When the reaction RuCp2* → Ru(Cp)* + (Cp)* on Ru(10-15) precovered with 1.8 (Cp) per nm² (1.69 nm² cell) is calculated with optB88-vdW//rev-vdW-DF2 (remark: the same calculation in rev-vdW-DF2 missed its lab check on clean surfaces' barriers; the barrier may be too high, as the path starts above the reactants' lowest state; it binds differently on the clean surface), the E_TS(covered) − E_TS(clean), both relative to the gas phase is 1.67 eV.
We ran r2SCAN+rVV10//rev-vdW-DF2 on the dissociation of adsorbed MoF6 into adsorbed MoF5 and F on Zn-precovered Mo(110) (14.3 Zn atoms per nm²) (1.12 nm² cell) (remark: the same calculation in rev-vdW-DF2 missed its lab check on clean surfaces' barriers; DFT didn't follow the whole path; the clean surface's value is doubtful; it binds differently on the clean surface) and found that its E_TS(covered) − E_TS(clean), both relative to the gas phase is 1.24 eV.
When C2H2* → 2 CH* on N-precovered Rh(111) (4.0 N/nm²) (1.01 nm² cell) is calculated with optB88-vdW//rev-vdW-DF2 (remark: the same calculation in rev-vdW-DF2 missed its lab check on clean surfaces' barriers; the saddle has no imaginary mode on a rigid slab; DFT didn't follow the whole path; the clean surface's value is doubtful), the E_TS(covered) − E_TS(clean), both relative to the gas phase is 0.28 eV.
When SiH4* → SiH3* + H* on Si-terminated C54-TiSi2(111) with 7.3 Cl/nm² preadsorbed (1.36 nm² cell) is calculated with optB88-vdW//rev-vdW-DF2 (remark: the same calculation in rev-vdW-DF2 missed its lab check on clean surfaces' barriers; the layer has a lower arrangement that the search missed; the surface itself rearranges; counts from the reactant's rearranged layer; the top may be too high, as its layer is in a higher form than the reactant's; may include a further rebuilding of the surface; the clean surface's value is doubtful; it binds differently on the clean surface), the E_TS(covered) − E_TS(clean), both relative to the gas phase is 0.65 eV.
When the reaction Ni(CH2CHCH)* → Ni* + CH2CHCH* on Al/Ni-terminated NiAl(110) precovered with 6.4 Al(CH3) per nm² (0.94 nm² cell) is calculated with RPBE//rev-vdW-DF2 (remark: the barrier may be far too high, as the path may not begin at the reactant's lowest pose; the saddle has no imaginary mode on a rigid slab; the barrier may be too low, as DFT didn't follow the whole path), the E_TS(covered) − E_TS(clean), both relative to the gas phase is 1.33 eV.
We ran RPBE//rev-vdW-DF2 on the reaction Ir(C2H4)* → Ir* + C2H4* on Ir(111) precovered with 3.9 CO per nm² (1.03 nm² cell) (remark: the clean surface was searched harder than the layer; DFT didn't follow the whole path) and found that its E_TS(covered) − E_TS(clean), both relative to the gas phase is 0.68 eV.